DFT results

[CCSD(T)//PBE0-D3(BJ)] gas-phase reaction WF2 → WF + F (remark: spin-orbit coupling is treated only roughly; a ground state's spin is unsure): bond dissociation energy at 298 K (as an enthalpy) = 600.0 kJ mol⁻¹
[ωB97M(2)//PBE0-D3(BJ)] gas-phase reaction Cr(CO)5(OH2) → Cr(CO)4(OH2) + CO (remark: this method missed its lab check; a structure keeps a stray imaginary mode): bond dissociation energy at 298 K (as an enthalpy) = 139.9 kJ mol⁻¹
[ωB97M(2)//PBE0-D3(BJ)] gas-phase reaction SnCl2(NCMe) → SnCl2 + MeCN, NCMe: acetonitrile (remark: not checked against measurements): bond dissociation energy at 298 K (as an enthalpy) = 54.9 kJ mol⁻¹
[ωB97M-V//PBE0-D3(BJ)] gas-phase reaction Si(NEt2)(OMe)3 → Si(NEt2)(OMe)2 + OMe (remark: not checked against measurements): bond dissociation energy at 298 K (as an enthalpy) = 514.3 kJ mol⁻¹, ΔGr at 298 K and 1 bar = 459 kJ mol⁻¹, ΔGr at 500 K and 1 bar = 421 kJ mol⁻¹, ΔGr at 700 K and 1 bar = 383 kJ mol⁻¹
[r2SCAN-D4//PBE0-D3(BJ)] gas-phase reaction Hf(NMe2)3(dmp) → Hf(NMe2)3 + dmp, dmp: 3-dimethylaminopropyl (remark: not checked against measurements): bond dissociation energy at 298 K (as an enthalpy) = 330.4 kJ mol⁻¹
[ωB97M-V//PBE0-D3(BJ)] gas-phase reaction Ir(iPr-fmd)3 → Ir(iPr-fmd)2 + iPr-fmd, iPr-fmd: N,N'-diisopropylformamidinato (remark: not checked against measurements): bond dissociation energy at 298 K (as an enthalpy) = 293.0 kJ mol⁻¹, ΔGr at 298 K and 1 bar = 217 kJ mol⁻¹, ΔGr at 500 K and 1 bar = 164 kJ mol⁻¹, ΔGr at 700 K and 1 bar = 112 kJ mol⁻¹
[r2SCAN-D4//PBE0-D3(BJ)] gas-phase reaction HfF4(PH3) → HfF4 + PH3 (remark: not checked against measurements): bond dissociation energy at 298 K (as an enthalpy) = 40.4 kJ mol⁻¹
[ωB97M-V//PBE0-D3(BJ)] gas-phase reaction MoF4(OH) → MoF3(OH) + F: bond dissociation energy at 298 K (as an enthalpy) = 414.9 kJ mol⁻¹, ΔGr at 298 K and 1 bar = 369 kJ mol⁻¹, ΔGr at 500 K and 1 bar = 338 kJ mol⁻¹, ΔGr at 700 K and 1 bar = 308 kJ mol⁻¹
[ωB97M-V//PBE0-D3(BJ)] gas-phase reaction ZrF3Cl → ZrF3 + Cl (remark: not checked against measurements): bond dissociation energy at 298 K (as an enthalpy) = 495.5 kJ mol⁻¹, ΔGr at 298 K and 1 bar = 456 kJ mol⁻¹, ΔGr at 500 K and 1 bar = 430 kJ mol⁻¹, ΔGr at 700 K and 1 bar = 404 kJ mol⁻¹
[r2SCAN-D4//PBE0-D3(BJ)] the gas-phase reaction Zr(SiMe3)Cl3 → ZrCl3 + SiMe3 (remark: not checked against measurements): bond dissociation energy at 298 K (as an enthalpy) = 217.4 kJ mol⁻¹
[r2SCAN-D4//PBE0-D3(BJ)] gas-phase reaction AlMe2Cl(NMe3) → AlMe2Cl + NMe3 (remark: this method missed its lab check): bond dissociation energy at 298 K (as an enthalpy) = 132.3 kJ mol⁻¹
[r2SCAN-D4//PBE0-D3(BJ)] gas-phase reaction Fe(nacnac)3 → Fe(nacnac)2 + nacnac, nacnac: N,N'-dimethyl-2,4-pentanediiminato (remark: not checked against measurements; the functionals disagree widely; a ground state's spin is unsure): bond dissociation energy at 298 K (as an enthalpy) = 174.7 kJ mol⁻¹
[ωB97M-V//PBE0-D3(BJ)] gas-phase reaction Ti(OH) → Ti + OH (remark: not checked against measurements; a ground state's spin is unsure): bond dissociation energy at 298 K (as an enthalpy) = 426.8 kJ mol⁻¹, ΔGr at 298 K and 1 bar = 394 kJ mol⁻¹, ΔGr at 500 K and 1 bar = 371 kJ mol⁻¹, ΔGr at 700 K and 1 bar = 349 kJ mol⁻¹
[ωB97M-V//PBE0-D3(BJ)] the gas-phase reaction WOF4(SMe2) → WOF4 + Me2S (remark: this method missed its lab check): bond dissociation energy at 298 K (as an enthalpy) = 77.5 kJ mol⁻¹, ΔGr at 298 K and 1 bar = 31 kJ mol⁻¹, ΔGr at 500 K and 1 bar = -1 kJ mol⁻¹, ΔGr at 700 K and 1 bar = -32 kJ mol⁻¹
[r2SCAN-D4//PBE0-D3(BJ)] gas-phase reaction Hf(MeCp)(NMe2)3 → Hf(MeCp)(NMe2)2 + NMe2 (remark: not checked against measurements): bond dissociation energy at 298 K (as an enthalpy) = 348.8 kJ mol⁻¹
[ωB97M(2)//PBE0-D3(BJ)] gas-phase reaction WH5 → WH4 + H (remark: not checked against measurements): bond dissociation energy at 298 K (as an enthalpy) = 235.0 kJ mol⁻¹
[ωB97M-V//PBE0-D3(BJ)] gas-phase reaction GaCl2(OiPr) → GaCl2 + OiPr (remark: not checked against measurements): bond dissociation energy at 298 K (as an enthalpy) = 359.9 kJ mol⁻¹, ΔGr at 298 K and 1 bar = 307 kJ mol⁻¹, ΔGr at 500 K and 1 bar = 268 kJ mol⁻¹, ΔGr at 700 K and 1 bar = 230 kJ mol⁻¹
[ωB97M(2)//PBE0-D3(BJ)] gas-phase reaction GeCl(OH)3 → GeCl(OH)2 + OH (remark: not checked against measurements): bond dissociation energy at 298 K (as an enthalpy) = 432.1 kJ mol⁻¹
[r2SCAN-D4//PBE0-D3(BJ)] gas-phase reaction MoCl5(OtBu) → MoCl5 + OtBu (remark: not checked against measurements): bond dissociation energy at 298 K (as an enthalpy) = 219.0 kJ mol⁻¹
[PBE0-D3(BJ)] gas-phase reaction SeMe2 → SeMe + Me: bond dissociation energy at 298 K (as an enthalpy) = 257.8 kJ mol⁻¹, reaction entropy ΔSr (298 K, 1 bar) = 149 J/(mol K)
[ωB97M-V//PBE0-D3(BJ)] gas-phase reaction TiF3(OH) → TiF2(OH) + F: bond dissociation energy at 298 K (as an enthalpy) = 543.2 kJ mol⁻¹, ΔGr at 298 K and 1 bar = 501 kJ mol⁻¹, ΔGr at 500 K and 1 bar = 472 kJ mol⁻¹, ΔGr at 700 K and 1 bar = 444 kJ mol⁻¹
[r2SCAN-D4//PBE0-D3(BJ)] gas-phase reaction MoCl4(NCMe)2 → MoCl4(NCMe) + MeCN, NCMe: acetonitrile (remark: this method missed its lab check): bond dissociation energy at 298 K (as an enthalpy) = 55.6 kJ mol⁻¹
[ωB97M-V//PBE0-D3(BJ)] gas-phase reaction Ti(NH2)(NMe2)3 → Ti(NMe2)3 + NH2 (remark: not checked against measurements): bond dissociation energy at 298 K (as an enthalpy) = 365.7 kJ mol⁻¹, ΔGr at 298 K and 1 bar = 322 kJ mol⁻¹, ΔGr at 500 K and 1 bar = 292 kJ mol⁻¹, ΔGr at 700 K and 1 bar = 263 kJ mol⁻¹
[ωB97M-V//PBE0-D3(BJ)] gas-phase reaction Ag(hfac)(py) → Ag(hfac) + pyridine, hfac: hexafluoroacetylacetonato, py: pyridine (remark: not checked against measurements): bond dissociation energy at 298 K (as an enthalpy) = 111.1 kJ mol⁻¹, ΔGr at 298 K and 1 bar = 63 kJ mol⁻¹, ΔGr at 500 K and 1 bar = 28 kJ mol⁻¹, ΔGr at 700 K and 1 bar = -8 kJ mol⁻¹